First-principles data

Calculations on ferroelectric Pca21 HfO$_2$ with the Al_Hf–V_O pair at a head-to-tail 90° (011) domain wall (a twin that exchanges b and c, by the operation (a,c,b), charge +1, defect at (0.5, 0, 0.5) and (0.25, -0.25, 0.75) of the non-polar parent's cell, 3-fold O site, one defect per 74 Å² of wall) with LDA on r²SCAN+rVV10 geometries (remark: not checked against measurements; the periodic cell distorts the wall's potential step; uncorrected for its images' field, which can attract the wall) yield a size of its energy difference between the two domains of 0.957 eV.